{"compound": "adsorbate-free Mo (110) facet", "system": "surface Mo atom (bonded to 10 Mo, and to Si of the adsorbate; level with the adsorbate-free surface's top heavy atom; one of 2 alike) beside reacted SiH3Cl (split into SiH2 (on Mo), H (on Mo) and Cl (on Mo)), coverage 0.89 per nm²", "method": "RPBE ΔSCF on r2SCAN+rVV10 geometries", "remark": "its lab check passed, but had no case like this; other products may be lower", "binding energy of the Mo 3d5/2 photoemission line (zero at the Fermi level, calibrated using one measured line) [eV]": 227.64, "Mo 3d5/2 chemical shift referenced to the substrate's own Mo 3d5/2 line [eV]": -0.26}